First-principles data

Calculations on Ca2S2Se2Sn in I4/mmm, #139 with OFR2 yield a calculated energy band gap of 0.00 eV.
Calculations on BaZnSn3 in I4mm with HSE06 hybrid DFT yield a calculated energy band gap of 0.00 eV.
Calculations on NbSi2 in P6/mmm with r2SCAN+rVV10 yield a calculated energy band gap of 0.00 eV. Measurements on NbSi2 (phase not stated) find a band gap of 0 eV (metallic, no gap).
With HSE06 hybrid DFT, we obtain for AgIn2NiPd2 in P3m1, #156 a calculated energy band gap of 0.00 eV.